Computed values

Task: estimate the HSE06 on r2SCAN geometries result for an H atom (of a hydroxyl; nearest O at 1.007 and 1.64 Å; its O has Zn at 2.00 Å (which has 5 O), In at 2.18 Å (6 O), In at 2.25 Å (6 O)) at interstitial H (charge +1; as a hydroxyl; nearest metals Ga at 2.4 Å, In at 2.5 Å, Zn at 2.6 Å, In at 2.6 Å and Zn at 3.0 Å) in amorphous InGaZnO_x (In/Ga/Zn molar ratio 2/1/1) (remark: such values missed their lab check, which had only other elements; a learned potential made the glass).
Answer: ²H quadrupole coupling constant C_Q 0.175 MHz and η_Q 0.05

Task: estimate the LAK on r2SCAN geometries result for an H atom (neighbours In at 1.79 Å (which has 4 O), In at 2.06 Å (5 O); nearest O at 2.52 and 2.55 Å) at interstitial H (charge -1; as H on metal; nearest metals In at 1.8 Å, In at 2.1 Å, Zn at 2.6 Å, Ga at 3.1 Å and In at 3.2 Å) in amorphous InGaZnO_x (In/Ga/Zn molar ratio 3/1/2) (remark: such values missed their lab check, which had only other elements; a learned potential made the glass; usually not the lowest form at this charge).
Answer: ²H quadrupole coupling constant C_Q 0.058 MHz and η_Q 0.29

Task: estimate the HSE06 on r2SCAN geometries result for an H atom (of a hydroxyl; nearest O at 0.977 and 2.14 Å; its O has In at 2.10 Å (which has 6 O), In at 2.13 Å (5 O)) at an O vacancy holding two H (charge +2; as one H on metal and a hydroxyl; the missing O was bonded to 3 Zn; nearest metals Zn at 1.8 Å, Zn at 2.2 Å, Zn at 2.5 Å, Zn at 3.2 Å and In at 3.7 Å) in a-InGaZnO4 (cooling rate 270 K/ps) (remark: such values missed their lab check, which had only other elements; a learned potential made the glass).
Answer: ²H quadrupole coupling constant C_Q 0.263 MHz and η_Q 0.06

Q: What does r2SCAN give for an H atom (neighbours Zn at 1.72 Å (which has 3 O), Zn at 1.83 Å (4 O); nearest O at 2.46 and 2.48 Å) at interstitial H (charge -1; as H on metal; nearest metals Zn at 1.7 Å, Zn at 1.8 Å, Zn at 2.5 Å, Zn at 2.6 Å and Zn at 3.0 Å) in amorphous indium zinc oxide with an atomic In:Zn ratio of 1:3 (remark: such values missed their lab check, which had only other elements; a learned potential made the glass; usually not the lowest form at this charge; includes a lasting rearrangement of the glass; the sign means little, as η is near 1)?
A: The ²H quadrupole coupling constant C_Q is -0.026 MHz and the η_Q is 0.90.

Task: estimate the HSE06 on r2SCAN geometries result for an H atom (of a hydroxyl; nearest O at 0.983 and 1.86 Å; its O has Ga at 1.88 Å (which has 4 O), Zn at 1.99 Å (3 O)) at an O vacancy holding two H (charge +2; as one H on metal and a hydroxyl; the missing O was bonded to 2 In and 2 Zn; nearest metals Zn at 1.8 Å, In at 2.1 Å, In at 2.4 Å, Zn at 3.0 Å and Ga at 3.4 Å) in amorphous In-Ga-Zn oxide (In:Ga:Zn = 1:1:2) (remark: such values missed their lab check, which had only other elements; a learned potential made the glass).
Answer: ²H quadrupole coupling constant C_Q 0.243 MHz and η_Q 0.07

Q: What does r2SCAN give for an H atom (of a hydroxyl; nearest O at 0.980 and 1.88 Å; its O has Ga at 2.06 Å (which has 5 O), In at 2.25 Å (5 O)) at interstitial H (charge -1; as a hydroxyl; nearest metals Ga at 2.5 Å, In at 2.6 Å, Ga at 2.8 Å, In at 3.2 Å and In at 3.3 Å) in amorphous In-Ga oxide (In:Ga = 1:1) (remark: such values missed their lab check, which had only other elements; a learned potential made the glass; metals trap two of the electrons, and in HSE06 such forms are almost never as stable as charge +1)?
A: The ²H quadrupole coupling constant C_Q is 0.250 MHz and the η_Q is 0.04.

Q: What does HSE06 on r2SCAN geometries give for an H atom (neighbours Ga at 1.68 Å (which has 3 O), Zn at 2.01 Å (3 O); nearest O at 2.77 and 2.88 Å) at an O vacancy holding one H (charge +1; as H on metal; the missing O was bonded to 1 In, 1 Ga and 2 Zn; nearest metals Ga at 1.8 Å, Zn at 2.0 Å, Zn at 2.4 Å, In at 2.6 Å and Zn at 3.5 Å) in amorphous InGaZnO_x (In/Ga/Zn molar ratio 2/1/3) (remark: such values missed their lab check, which had only other elements; a learned potential made the glass)?
A: The ²H quadrupole coupling constant C_Q is 0.053 MHz and the η_Q is 0.15.

Task: estimate the HSE06 on r2SCAN geometries result for an H atom (of a hydroxyl; nearest O at 0.981 and 1.85 Å; its O has Zn at 1.99 Å (which has 4 O), Ga at 2.10 Å (5 O)) at interstitial H (charge -1; as a hydroxyl; nearest metals Zn at 2.3 Å, Ga at 2.4 Å, Ga at 2.4 Å, In at 2.8 Å and In at 3.2 Å) in amorphous InGaZnO_x (In/Ga/Zn molar ratio 1/3/2) (remark: such values missed their lab check, which had only other elements; a learned potential made the glass; metals trap two of the electrons, and in HSE06 such forms are almost never as stable as charge +1; includes a lasting rearrangement of the glass).
Answer: ²H quadrupole coupling constant C_Q 0.243 MHz and η_Q 0.08

Task: estimate the HSE06 on r2SCAN geometries result for an H atom (neighbours In at 1.92 Å (which has 5 O), In at 2.15 Å (4 O); nearest O at 2.70 and 2.76 Å) at an O vacancy holding one H (charge +1; as H on metal; the missing O was bonded to 2 In, 1 Ga and 1 Zn; nearest metals In at 2.1 Å, Zn at 2.2 Å, In at 2.2 Å, Ga at 2.4 Å and In at 3.6 Å) in amorphous InGaZnO_x (In/Ga/Zn molar ratio 10/1/1) (remark: such values missed their lab check, which had only other elements; a learned potential made the glass).
Answer: ²H quadrupole coupling constant C_Q 0.030 MHz and η_Q 0.69

Task: estimate the HSE06 on r2SCAN geometries result for an H atom (neighbours Ga at 1.53 Å (which has 3 O); nearest O at 2.55 and 2.60 Å) at an O vacancy holding one H (charge -1; as H on metal; the missing O was bonded to 1 In, 2 Ga and 1 Zn; nearest metals Ga at 1.6 Å, In at 1.8 Å, Ga at 2.1 Å, Zn at 2.6 Å and Zn at 3.6 Å) in amorphous InGaZnO_x (In/Ga/Zn molar ratio 1/2/1) (remark: such values missed their lab check, which had only other elements; a learned potential made the glass; metals trap two of the electrons, and in HSE06 such forms are almost never as stable as charge +1).
Answer: ²H quadrupole coupling constant C_Q 0.082 MHz and η_Q 0.02

Q: What does HSE06 on r2SCAN geometries give for an H atom (neighbours Zn at 1.65 Å (which has 3 O), In at 1.84 Å (4 O); nearest O at 2.59 and 2.67 Å) at interstitial H (charge -1; as H on metal; nearest metals Zn at 1.7 Å, In at 1.8 Å, Zn at 2.6 Å, Zn at 3.1 Å and Ga at 3.2 Å) in amorphous In-Ga-Zn oxide (In:Ga:Zn = 5:1:3) (remark: such values missed their lab check, which had only other elements; a learned potential made the glass; usually not the lowest form at this charge)?
A: The ²H quadrupole coupling constant C_Q is 0.067 MHz and the η_Q is 0.48.

Task: estimate the LAK on r2SCAN geometries result for an H atom (neighbours Ga at 1.78 Å (which has 5 O), In at 1.99 Å (5 O); nearest O at 2.46 and 2.48 Å) at interstitial H (charge -1; as H on metal; nearest metals Ga at 1.8 Å, In at 2.0 Å, Ga at 2.8 Å, Ga at 3.0 Å and Ga at 3.2 Å) in amorphous In-Ga-Zn oxide (In:Ga:Zn = 2:3:1) (remark: such values missed their lab check, which had only other elements; a learned potential made the glass; usually not the lowest form at this charge).
Answer: ²H quadrupole coupling constant C_Q 0.032 MHz and η_Q 0.68

Q: What does HSE06 on r2SCAN geometries give for an H atom (of a hydroxyl; nearest O at 0.979 and 1.72 Å; its O has Zn at 1.96 Å (which has 4 O), Zn at 1.99 Å (5 O), In at 2.21 Å (4 O)) at interstitial H (charge -1; as a hydroxyl; nearest metals Zn at 2.4 Å, Zn at 2.6 Å, Zn at 2.6 Å, Ga at 2.7 Å and In at 2.7 Å) in amorphous InGaZnO_x (In/Ga/Zn molar ratio 1/1/4) (remark: such values missed their lab check, which had only other elements; a learned potential made the glass; the structure isn't a minimum in HSE06; it may ionize in a larger cell; metals trap two of the electrons, and in HSE06 such forms are almost never as stable as charge +1)?
A: The ²H quadrupole coupling constant C_Q is 0.241 MHz and the η_Q is 0.03.

Q: What does r2SCAN give for an H atom (of a hydroxyl; nearest O at 0.977 and 2.03 Å; its O has Zn at 2.09 Å (which has 4 O), In at 2.16 Å (6 O), Zn at 2.18 Å (6 O)) at interstitial H (charge +1; as a hydroxyl; nearest metals Zn at 2.4 Å, Zn at 2.6 Å, In at 2.7 Å, In at 2.7 Å and In at 2.8 Å) in amorphous In-Ga-Zn oxide (In:Ga:Zn = 2:2:1) (remark: such values missed their lab check, which had only other elements; a learned potential made the glass)?
A: The ²H quadrupole coupling constant C_Q is 0.261 MHz and the η_Q is 0.04.

Q: What does LAK on r2SCAN geometries give for an H atom (neighbours Ga at 1.56 Å (which has 4 O); nearest O at 2.43 and 2.60 Å) at interstitial H (charge -1; as H on metal; nearest metals Ga at 1.6 Å, In at 2.5 Å, In at 2.7 Å, Ga at 3.2 Å and Ga at 3.3 Å) in amorphous InGaZnO_x (In/Ga/Zn molar ratio 3/2/1) (remark: such values missed their lab check, which had only other elements; a learned potential made the glass; usually not the lowest form at this charge; includes a lasting rearrangement of the glass)?
A: The ²H quadrupole coupling constant C_Q is 0.084 MHz and the η_Q is 0.10.

Q: What does HSE06 on r2SCAN geometries give for an H atom (neighbours Ga at 1.54 Å (which has 3 O); nearest O at 2.71 and 2.90 Å) at an O vacancy holding one H (charge +1; as H on metal; the missing O was bonded to 2 Ga and 2 Zn; nearest metals Ga at 1.7 Å, Zn at 2.5 Å, Zn at 2.7 Å, Zn at 3.4 Å and Ga at 3.6 Å) in amorphous Ga-Zn oxide (Ga:Zn = 1:2) (remark: such values missed their lab check, which had only other elements; a learned potential made the glass; includes a lasting rearrangement of the glass)?
A: The ²H quadrupole coupling constant C_Q is 0.084 MHz and the η_Q is 0.06.